{"formula": "ordered Hf0.5Zr0.5O2", "sg": "#7", "case": "defect pair of a Si dopant on a Hf site and a Si dopant on a Hf site (SiHf–SiHf), polar orthorhombic phase, Hf and Zr in alternate (001) planes, charge 0, C1 symmetry, atom: the defect's Si with the shorter distance to its nearest O, with 5 O as neighbours", "xc": "r2SCAN", "single-atom spring constant k_max along the stiffest direction with all other atoms clamped [eV/Å²]": 32.8, "intermediate principal value of the onsite force-constant tensor Φii (all other atoms clamped) [eV/Å²]": 27.8, "on-site force constant along the softest direction (all other atoms fixed) [eV/Å²]": 15.3}
{"formula": "wurtzite AlN", "sg": "P63mc", "case": "interstitial N next to interstitial N, charge 0, C1 symmetry, atom: one of the defect's two N, with 1 N and 3 Al as neighbours", "xc": "r2SCAN", "single-atom spring constant k_max along the stiffest direction with all other atoms clamped [eV/Å²]": 66.6, "intermediate principal value of the onsite force-constant tensor Φii (all other atoms clamped) [eV/Å²]": 34.7, "on-site force constant along the softest direction (all other atoms fixed) [eV/Å²]": 9.68}
{"formula": "wurtzite gallium nitride", "case": "defect pair of a Be interstitial defect and a B dopant on a Ga site (Be_i–B_Ga), charge 0, C1 but nearly Cs symmetry, atom: the defect's B, with 3 N and 1 Be as neighbours", "xc": "r2SCAN", "single-atom spring constant k_max along the stiffest direction with all other atoms clamped [eV/Å²]": 38.4, "intermediate principal value of the onsite force-constant tensor Φii (all other atoms clamped) [eV/Å²]": 27.9, "on-site force constant along the softest direction (all other atoms fixed) [eV/Å²]": 16.0}
{"formula": "hexagonal boron nitride", "case": "defect pair of a N monovacancy and a C dopant on a B site (VN–CB), at the measured lattice, charge 0, Cs symmetry, atom: the defect's C, with 2 N as neighbours", "xc": "r2SCAN", "single-atom spring constant k_max along the stiffest direction with all other atoms clamped [eV/Å²]": 41.4, "intermediate principal value of the onsite force-constant tensor Φii (all other atoms clamped) [eV/Å²]": 33.2, "on-site force constant along the softest direction (all other atoms fixed) [eV/Å²]": 11.1}
{"formula": "molybdenite (molybdenum disulfide)", "sg": "#194", "case": "defect pair of a W dopant on a Mo site and a C dopant on a S site (WMo–CS), 2H polytype, at the measured lattice, charge 0, Cs symmetry, atom: the defect's C, with 1 W and 2 Mo as neighbours", "xc": "r2SCAN", "single-atom spring constant k_max along the stiffest direction with all other atoms clamped [eV/Å²]": 17.8, "intermediate principal value of the onsite force-constant tensor Φii (all other atoms clamped) [eV/Å²]": 15.8, "on-site force constant along the softest direction (all other atoms fixed) [eV/Å²]": 14.6}
{"formula": "4H-silicon carbide", "case": "defect pair of a vanadium dopant on a Si site and a F dopant on a C site, 4H polytype, charge +2, C1 symmetry, atom: the defect's F, with 2 Si and 1 V as neighbours", "xc": "r2SCAN", "single-atom spring constant k_max along the stiffest direction with all other atoms clamped [eV/Å²]": 10.3, "intermediate principal value of the onsite force-constant tensor Φii (all other atoms clamped) [eV/Å²]": 3.94, "on-site force constant along the softest direction (all other atoms fixed) [eV/Å²]": 2.71}